We ran r2SCAN on ErLi4Se8Y3 (R-3m) and found that its energy spacing of the two uppermost valence bands is 0.03 eV.

We ran r2SCAN on Ba2Pd5Zn12 (R-3m) and found that its energy width ΔE of the hyperbolic window is 0.00 eV and its average interband ε₂ between 800 and 2500 nm is 51.